Computed values

L12 Pt3Ni by PBEsol -> elastic constant C44 121.9 GPa, largest spin moment on one atom 0.710 μB, Poisson's ratio (Hill average) 0.336, longitudinal speed of sound in a polycrystal 4.596 km/s, transverse speed of sound in a polycrystal 2.283 km/s, elastic Debye temperature 316.6 K
La2FeAlO6 (P4/mmm) by CHGNet 0.3.0 (machine-learned potential) -> elastic constant C44 79.93 GPa, Poisson's ratio (Hill average) 0.295, longitudinal speed of sound in a polycrystal 6.418 km/s, transverse speed of sound in a polycrystal 3.459 km/s, elastic Debye temperature 507.1 K
tetragonal Pb2In (I4/mmm) by PBE+D3(BJ) -> elastic constant C44 9.53 GPa
rhombohedral KLiTa2O6 (R3) by SevenNet-l3i5 (machine-learned potential) -> elastic constant C44 9.92 GPa, Poisson's ratio (Hill average) 0.301, longitudinal speed of sound in a polycrystal 4.013 km/s, transverse speed of sound in a polycrystal 2.140 km/s, elastic Debye temperature 284.1 K